Crystal	System	Method	Remark	Average O nearest-neighbor distance [Å]	Minimum nearest-neighbour distance of O [Å]	Maximum nearest-neighbour distance of O [Å]	Distance of O from the ideal lattice position [Å]	Average first-shell distance around the replaced atom in the undoped lattice [Å]	Direction-averaged linear strain of the lattice at zero stress [%]
heavily doped SiGe (F-43m) with 3.12% substitution of Ge by O ([O] = 7.3×10²⁰ cm⁻³)	ordered alloy, periodic array of neutral dopants, at the undoped r2SCAN lattice, site symmetry mm2	DFT (r2SCAN)	not checked against measurements	2.395	1.685	3.105	1.15	2.402	-0.333